According to rev-vdW-DF2, formation of cyclo[CCHCH(O)CHCHCH]* and H* from cyclo[CCH2CH(O)CHCHCH]* on the Mo(110) facet has a r(C···H) of the scissile bond in the transition structure of 1.56 Å, an imaginary frequency of the transition state (magnitude, rigid slab) of 1008 cm-1, a net QTAIM charge on the adsorbate in the transition state of -1.98 e and a ZPE correction to the forward barrier of -0.16 eV.